Calculated properties

Within r2SCAN meta-GGA, Sc$_{2}$InAl$_{2}$N$_{5}$ (Imm2, no. 44) is found to have a heat of formation of -1.3 eV per atom.

The (100) surface of PdNi4Cu4 (I4/mmm) (7.6 Å film) was studied in r2SCAN meta-GGA, where its E$_{vac}$ − E$_{F}$ equals 4.4 eV.

Within MACE-MPA-0 (machine-learned potential), Hf$_{6}$MnAsP (P-6, no. 174) is found to have a heat of formation of -0.7 eV per atom.

Zn$_{\mathrm{Ir}}^{×}$ in ZrIr$_{2}$Zn (Fm-3m, no. 225) (32-atom cell, from the pure elements) was studied in HSE06 hybrid DFT (remark: doubtful: it includes the strain energy of another functional's geometry), where its E$_{form}$ equals 1.6 eV.

Within LDA+U, Ta$_{2}$Co$_{2}$AlSb (I-42d, no. 122) (remark: doubtful) is found to have a m$_{e}$* of 1.02 m0.

F$_{\mathrm{O}}$ (3-fold site) in grattarolaite (Fe$_{3}$PO$_{7}$) (14.3% F) was studied in DFT (PBEsol) (remark: not the ground state), where its net spin magnetisation per cell equals 14 μB and its maximum local spin moment equals 3.551 μB.

Cu$_{\mathrm{i}}^{×}$ in K$_{2}$WCl$_{4}$Br$_{2}$ (I4/m, no. 87) (36-atom cell) was studied in DFT (PBEsol) (remark: doubtful), where its spin polarisation in the vicinity of the Fermi level equals 1.87 % and its net spin magnetisation per cell equals 0.197 μB.

LaRuIrB$_{2}$ (I-4m2, no. 119) was studied in HSE06 hybrid DFT, where its computed energy gap equals 0.0 eV.